vacancy-ordered double perovskite MoCs2Cl6 | DFT (r2SCAN) | density of states within about 0.2 eV of the Fermi level 0.770 states/eV per atom | spin polarisation near the Fermi level 100 % | largest spin moment on one atom 1.421 μB
breithauptite (NiSb) | DFT (PBE) | density of states within about 0.2 eV of the Fermi level 0.541 states/eV per atom | mean Fermi velocity 5.986 10⁵ m/s
Ru (Fm-3m), (001) surface, 9.5 Å film | DFT (PBE) | density of states within about 0.2 eV of the Fermi level 1.544 states/eV per atom
Fe, (001) film, about 7 Å thick, with Mn for the outermost Fe | DFT (PBE) | density of states within about 0.2 eV of the Fermi level 1.060 states/eV per atom | spin polarisation near the Fermi level 41.12 % | largest spin moment on one atom 3.478 μB
CrNbC (100) (P4/nmm, #129), 7.7 Å film | DFT (PBEsol) | density of states within about 0.2 eV of the Fermi level 0.802 states/eV per atom
ReW2 (001) (Fmmm, #69), 13.3 Å film | DFT (PBE) | density of states within about 0.2 eV of the Fermi level 0.926 states/eV per atom
RuTiO4 (Cmmm) | WC | density of states within about 0.2 eV of the Fermi level 0.584 states/eV per atom | spin polarisation near the Fermi level -36.17 % | largest spin moment on one atom 0.782 μB
Mn2NiZn (P4/mmm), (110) surface, 6.1 Å film | DFT (PBEsol) | density of states within about 0.2 eV of the Fermi level 0.584 states/eV per atom | spin polarisation near the Fermi level -24.74 % | largest spin moment on one atom 3.492 μB
Pt2GeSi (100) (Pmma, #51), 7.4 Å film | rev-vdW-DF2 | density of states within about 0.2 eV of the Fermi level 0.264 states/eV per atom
RhLaSi3 (100) (I4mm, #107), 6.4 Å film | DFT (r2SCAN) | density of states within about 0.2 eV of the Fermi level 0.389 states/eV per atom
Ca2N, (11-20) film, about 9 Å thick, with Sr for the outermost Ca | DFT (PBEsol) | density of states within about 0.2 eV of the Fermi level 0.402 states/eV per atom
Sn2TiSe6 (R-3, #148), sheet, 1 layer | PBE+D3(BJ) | density of states within about 0.2 eV of the Fermi level 0.341 states/eV per atom